Simulation summary

formula & system & functional & remark & Gibbs energy of reaction at 25 °C [kJ/mol] \\
\hline
solution-phase reaction H$_2$O$_2$ + S(GeH$_3$)(GeH$_2$OH) → H$_2$O + S(GeH$_3$)(OGeH$_2$OH) (solvent: water) & non-ionized species at 1 mol·L⁻¹ in pure water, solvent not modeled explicitly & LC-ωPBE-D3(BJ)/SMD//B3LYP-D4 & checked against only a few measurements & -171.4 \\
reaction of Si(OH)$_3$(N(SiH$_3$)$_2$) with NH$_2$OH in water to yield Si(OH)$_3$(ONH$_2$) and SiH$_3$(NHSiH$_3$) & non-ionized species at 1 mol·L⁻¹ in pure water, solvent not modeled explicitly & ωB97M-V/C-PCM//B3LYP-D4 & checked against only a few measurements & -25.2 \\